| Compound | Symmetry | System | Theory | Long-wave refractive index by independent particles | Long-wave birefringence by independent particles |
|---|---|---|---|---|---|
| vacancy-ordered double perovskite Cs2HfBr6 | Fm-3m | gap: HSE06, wavelength: 589, thickness: 500 | r2SCAN+rVV10 with independent particles and HSE06's gap, at long wavelengths | 1.88 | 0.000 |